α-cristobalite SiO2(101) surface with 4.9 single silanol groups/nm², reaction O-H* + SiMe(OMe)3 + H2O → O-SiMe(OMe)2* + MeOH + H2O (first ligand exchange), 1.63 nm² supercell | r²SCAN+rVV10 | equilibrium length of the product's newly created Si-O bond 1.64 angstrom
transition structure for RhH2(CH3)(PF3)3 formation from RhH(PF3)3 and CH4 by gas-phase oxidative addition, reaction path with 2S+1 = 1 | ωB97X-D3(BJ) | unsigned imaginary frequency ν_i 886 1/cm | overall charge on the first reactant's atoms by Hirshfeld (stockholder) partitioning 0.06 e
the reaction Hf(MeCp)2* → Hf(MeCp)* + (MeCp)* on Si-terminated HfSi(210) (axes b < c < a) | rev-vdW-DF2 (remark: this method puts whole depositions too far uphill) | reaction energy for separately adsorbed reactants and products -0.14 eV
a-In–Ga–Zn–O with cation ratio In:Ga:Zn = 5:1:6, Zn atom (bonded to 5 O at 2.02 to 2.35 Å), no defects, quench #5 | r²SCAN with semicore states (remark: such values missed their lab check; a learned potential made the glass; the sign means little, as η is near 1) | C_Q (e²qQ/h) of ⁶⁷Zn -14.3 MHz
amorphous SiOₓ with x = 1.75 (modelled as Si40O70), reaction Si-Si + NH3 → Si-NH2 + H-Si of one molecule with one Si-Si bond, at one 2.35 Å bond picked as typical, with the attacked Si bonded to 3 O and 1 Si, and the leaving Si to 3 O and 1 Si at angles of 102°, 103° and 132° to the bond | r²SCAN on r²SCAN+rVV10 geometries (remark: barely checked against measurements; the glass is a bond-switching model; other bonds change too; probably about 0.2 eV too low, to judge by coupled cluster on molecules) | TS energy (relative to the isolated molecule and bare glass) 2.60 eV | reaction barrier measured from the molecule's most stable state beside the bond 2.93 eV
monoclinic HfO2 (space group P21/c), Ti on Hf's site next to interstitial N, charge 0, spin 1/2, about C1 symmetry, nucleus: O with 1 Ti at 1.94 Å and 2 Hf at 2.05 to 2.11 Å, 2.94 Å from the atom with the most spin | r²SCAN on HSE06 geometries (remark: this charge is never the stable one; the sign means little, as η is near 1) | e²qQ/h for ¹⁷O -1.80 MHz
MoOCl4 on CH3-precovered Mo(321) (7.2 CH3/nm²), surface cell area 1.11 nm² | rev-vdW-DF2 (remark: this method missed its lab check on clean surfaces; the layer rearranges into a higher form than its reference, and a lower one may exist; it may split as it lands; the search may have missed a lower arrangement of the layer) | E_ads − E_ads(clean surface), positive if weaker 3.57 eV
single H₂O (molecular or dissociated into 2 OH) in a-GaZnO (Ga:Zn = 1:1), E_F at the CBM, relative to gas-phase H2O | r2SCAN (remark: a learned potential made the glass; not checked against measurements, and a related check on crystals missed; without dispersion) | standard deviation of the hydroxyl-pair formation energy over sites neighbouring voids, charge 0 0.44 eV | σ(E_f) over sites next to voids, molecular form, q = 0 0.21 eV
H-terminated InN(000-1), reaction GaH(g) + H* → GaH2* (insertion in a surface bond) at a surface N atom, 0.75 ML H coverage, 1.30 nm² surface cell | r²SCAN+rVV10 | formed Ga-N bond length in the final state (FS) 2.07 angstrom | formed Ga-H bond length in the final state (FS) 1.57 angstrom
gaseous InF3(PMe3), name: trifluoro(trimethylphosphine)indium | G0W0@ωB97X-D3(BJ)//ωB97X-D3(BJ) (remark: not checked against measurements) | binding energy of the occupied level numbered 8 from the HOMO, degenerate sets counted once 15.2 eV | binding energy of the occupied level numbered 9 from the HOMO, degenerate sets counted once 15.7 eV | binding energy of the occupied level numbered 10 from the HOMO, degenerate sets counted once 16.4 eV | binding energy of the occupied level numbered 11 from the HOMO, degenerate sets counted once 16.8 eV | binding energy of the occupied level numbered 12 from the HOMO, degenerate sets counted once 19.4 eV | binding energy of the occupied level numbered 13 from the HOMO, degenerate sets counted once 24.3 eV
reaction Pt(CH3)3(Cp)* → Pt(CH2)(CH3)2(Cp)* + H* on Si-terminated PtSi(011) (axes b < a < c) precovered with 17.7 Pt per nm², surface cell area 1.58 nm² | harmonic transition-state theory on rev-vdW-DF2 (remark: this method missed its lab check on clean surfaces' barriers; an adsorbed state may be short-lived; the barrier may be far too high, as the path may not begin at the reactant's lowest pose; may be too fast, as any rise to the separated fragments isn't counted) | base-10 logarithm of the forward reaction rate constant in s⁻¹ at 200 °C 7.9 | base-10 logarithm of the forward reaction rate constant in s⁻¹ at 300 °C 8.9 | base-10 logarithm of the forward reaction rate constant in s⁻¹ at 400 °C 9.6
gas-phase insertion NbH3Cp2 + SiCl2 → NbH2(SiHCl2)Cp2 | ωB97X-D3(BJ) | Hirshfeld charge on Nb in the product 0.40 e | Hirshfeld charge on Si in the product 0.15 e